compound, space group, case, method, remark, result, observed
rock-salt AgCl, Fm-3m, -, GFN1-xTB (tight binding), doubtful, direction-averaged hole mass mh (harmonic mean) 0.946 mₑ, -
CdMgSSe, "Pmm2, #25", -, r2SCAN, -, direction-averaged hole mass mh (harmonic mean) 0.475 mₑ, -
tantalum niobium oxide (TaNbO5), "Pmn2_1, #31", -, PBEsol+U, -, direction-averaged hole mass mh (harmonic mean) 2.163 mₑ, -
GaAl2B3N6, "P3m1, #156", +3% shear deformation between [11-20] and [1-100], r2SCAN, -, direction-averaged hole mass mh (harmonic mean) 0.718 mₑ; strain-induced change in total energy 2.744 meV/atom; shear stress 3.424 GPa, -
Li2TaNbO6, R-3, +2% biaxial strain in the (0001) plane, mBJ, -, direction-averaged hole mass mh (harmonic mean) 2.586 mₑ, -
SnSi7C8, "R3m, #160", -, PBEsol, -, direction-averaged hole mass mh (harmonic mean) 0.612 mₑ, -
BaLaBiCl8, C2, -, vdW-DF-C09, -, direction-averaged hole mass mh (harmonic mean) 1.630 mₑ, -
scandium indium aluminum nitride (Sc3In2AlN6), "Cm, #8", -, PBEsol, doubtful, direction-averaged hole mass mh (harmonic mean) 0.537 mₑ, -
scandium aluminum nitride (ScAl2N3), "P6_3mc, #186", cell parameters taken from GaAl2N3, PBEsol, -, direction-averaged hole mass mh (harmonic mean) 1.669 mₑ, -
chalcopyrite-type LiPN2, -, "(001) biaxial strain, ε∥ = -1.5%, ε⊥ = 0", r2SCAN, -, direction-averaged hole mass mh (harmonic mean) 1.285 mₑ, -
calcium aluminum zirconium oxide (CaAl2ZrO6), "P4/mmm, #123", -, PW91, -, direction-averaged hole mass mh (harmonic mean) 0.778 mₑ, -
yttrium lanthanum aluminum oxide (YLaAl2O6), "P-3m1, #164", -, revTPSS, -, direction-averaged hole mass mh (harmonic mean) 1.637 mₑ, -
lead tin oxide (PbSnO2), "P4mm, #99", -, LDA (VWN), -, direction-averaged hole mass mh (harmonic mean) 2.221 mₑ, -
In2GeSiO7, "Cm, #8", -, rSCAN, doubtful, direction-averaged hole mass mh (harmonic mean) 2.181 mₑ, -
MgCdGe2O4, "P4mm, #99", -, LDA, doubtful, direction-averaged hole mass mh (harmonic mean) 0.904 mₑ, -
Al2AsSb, P3m1, -, SCAN, -, direction-averaged hole mass mh (harmonic mean) 0.248 mₑ, -
Cd4SSeTe2, "Pm, #6", 1.5 GPa, PBE+D3, doubtful, direction-averaged hole mass mh (harmonic mean) 0.147 mₑ, -
lonsdaleite Si, -, "uniaxial [0001] strain of +2.4%, laterally clamped", rSCAN, -, direction-averaged hole mass mh (harmonic mean) 0.258 mₑ; strain-induced change in total energy 7.852 meV/atom; axial stress under uniaxial loading (tensile positive) 5.124 GPa, unstrained Si (phase not stated): hole mass 0.16 m_e (smallest effective mass)
orthorhombic LiInSe2, -, -2% equibiaxial strain in (010), PBEsol+D3, -, direction-averaged hole mass mh (harmonic mean) 0.466 mₑ, -
27R-SiC, R3m, +3% biaxial strain in the (0001) plane, r2SCAN, -, direction-averaged hole mass mh (harmonic mean) 0.506 mₑ; strain-induced change in total energy 33.67 meV/atom; mean in-plane normal stress in the tension-positive convention 16.49 GPa, "unstrained SiC (4H, P63mc): hole mass 1 m_e (density-of-states)"
indium gallium aluminum oxide (InGaAl2O6), "Cm, #8", +1.5% [001] uniaxial strain, LDA, doubtful, direction-averaged hole mass mh (harmonic mean) 1.127 mₑ, -
scandium cadmium indium oxide (ScCdInO4), "R3m, #160", 7.5 GPa, r2SCAN, -, direction-averaged hole mass mh (harmonic mean) 2.059 mₑ, -
Ga5AlSb6, P3m1, at 3 GPa, PBE, doubtful: the gap is so narrow that the bands may be inverted, direction-averaged hole mass mh (harmonic mean) 0.045 mₑ, -
lanthanum yttrium tantalum oxide (LaYTa2O8), "C2, #5", -, PBEsol, -, direction-averaged hole mass mh (harmonic mean) 2.101 mₑ, -
potassium sodium gallium phosphide (K2NaGaP2), "Ibam, #72", -1.5% [010] uniaxial strain, revPBE, doubtful, direction-averaged hole mass mh (harmonic mean) 2.295 mₑ, -
Sc2BN3, "P6_3mc, #186", -, LDA, -, direction-averaged hole mass mh (harmonic mean) 4.303 mₑ, -
magnesium cadmium oxide (Mg3CdO4), "Pm-3m, #221", -, r2SCAN, doubtful, direction-averaged hole mass mh (harmonic mean) 0.618 mₑ, -
bulk Janus 3R-MoSSe, -, +2% [11-20] uniaxial strain, r2SCAN, -, direction-averaged hole mass mh (harmonic mean) 0.684 mₑ, -
spinel Y2CdS4, -, 0.5 GPa, PBEsol, -, direction-averaged hole mass mh (harmonic mean) 0.484 mₑ, -
scandium copper indium oxide (ScCu2InO4), "P-3m1, #164", -2% [1-100] uniaxial strain, GLLB-SC, doubtful, direction-averaged hole mass mh (harmonic mean) 2.008 mₑ, -
aluminum chloride (AlCl3), "C2/m, #12", -, LDA, -, direction-averaged hole mass mh (harmonic mean) 1.524 mₑ, -
AsCl5, "P2_1/c, #14", -, PBE+D3(BJ), doubtful, direction-averaged hole mass mh (harmonic mean) 3.743 mₑ, -